Simulation summary

4H-silicon carbide, C_i-S_C, at a hexagonal (h) C lattice site, total spin moment 1 μB in the +1 charge state and 0 μB in the 0 charge state, a metastable rather than ground state in the 0 charge state | HISS (remark: from an extrapolated curve; such barriers missed their lab check, and real ones can be far lower) | classical thermal barrier for hole capture from the 1D configuration-coordinate model, starting charge state 0: 1.25 eV
ordered Hf0.5Zr0.5O2 (Pc), C_O center, 1Hf+2Zr-coordinated O site (mean 2.11 Å), net spin polarization 1 μB in the +1 charge state and 0 μB in the 0 charge state, +1 state taken in its metastable configuration | HISS (remark: one charge is never the lowest (negative U); the host also self-traps holes; such barriers missed their lab check, and real ones can be far lower) | classical thermal barrier for hole capture from the 1D configuration-coordinate model, starting charge state 0: 1.38 eV | Marcus activation energy for hole capture by the defect in charge state 0: 1.38 eV
cubic yttria (Ia-3), vanadium-on-yttrium substitution, on Y bonded to 6 O at 2.28 Å on average, magnetization 1 μB per cell at charge +1 and 2 μB per cell at charge 0 | r2SCAN meta-GGA (remark: a real capture probably passes through an excited state; the host also self-traps holes; such barriers missed their lab check, and real ones can be far lower) | classical thermal barrier for hole capture from the 1D configuration-coordinate model, starting charge state 0: 0.39 eV | Marcus activation energy for hole capture by the defect in charge state 0: 0.31 eV
monoclinic zirconium dioxide (P21/c), Pb_Zr center, total magnetic moment 1 μB for q = -1 and 0 μB for q = -2 | r2SCAN meta-GGA (remark: one charge is never the lowest (negative U); the host also self-traps holes; such barriers missed their lab check, and real ones can be far lower) | classical thermal barrier for hole capture from the 1D configuration-coordinate model, starting charge state -2: 0.63 eV | Marcus activation energy for hole capture by the defect in charge state -2: 0.49 eV
zinc-blende GaP (F-43m), Hg on Ga's site, net spin 1 μB at charge 0 and 0 μB at charge -1 | DD-r2SCAN (remark: depends on the cell's size; from an extrapolated curve; such barriers missed their lab check, and real ones can be far lower) | classical thermal barrier for hole capture from the 1D configuration-coordinate model, starting charge state -1: 0.21 eV
wurtzite gallium(III) nitride, In_Ga-Fe_Ga, net spin moment: 5 μB for charge 0, 4 μB for charge -1, metastable defect configuration for charge -1 | HISS (remark: such barriers missed their lab check, and real ones can be far lower) | classical electron trapping barrier from configuration-coordinate potential energy curves, defect charge 0 before capture: 0.20 eV | Marcus electron-capture barrier, q = 0: 0.17 eV | classical thermal barrier for hole capture from the 1D configuration-coordinate model, starting charge state -1: 1.92 eV | Marcus activation energy for hole capture by the defect in charge state -1: 1.92 eV
diamond (carbon), W_C center, total magnetic moment 1 μB for q = +1 and 2 μB for q = 0 | r2SCAN meta-GGA (remark: from an extrapolated curve; such barriers missed their lab check, and real ones can be far lower) | classical thermal barrier for hole capture from the 1D configuration-coordinate model, starting charge state 0: 2.35 eV
monoclinic hafnia (P21/c), H_i-Nb_Hf, net spin moment: 1 μB for charge +1, 0 μB for charge 0, metastable defect configuration for charge +1 | r2SCAN meta-GGA (remark: a lower electronic state was found; one vibration describes it poorly; the host also self-traps holes; from an extrapolated curve; such barriers missed their lab check, and real ones can be far lower) | classical thermal barrier for hole capture from the 1D configuration-coordinate model, starting charge state 0: 0.01 eV